Calculated properties

crystal, theory, average on-site force constant of Sr [N/m], average on-site force constant of Co [N/m], average on-site force constant of U [N/m], average on-site force constant of O [N/m]
double perovskite Sr2CoUO6, r²SCAN+U, 103, 146, 688, 147